DFT results

trigonal Al$_{4}$PAsSb$_{2}$ [#156] / r2SCAN / lattice parameter a: 4.144 Å / cell length c: 13.68 Å
tetragonal Mn$_{2}$LaBSi$_{2}$ [#123], Ga-for-B substitution (GaB), 1 in 4 / r2SCAN (remark: doubtful: the cells may be in different spin or electronic states, so their differences needn't come from the stated change) / lattice parameter a: 4.213 Å / cell length c: 5.547 Å / average distance from the impurity site to the 4 nearest atoms: 2.300 Å / volume change per atom: 12.26 %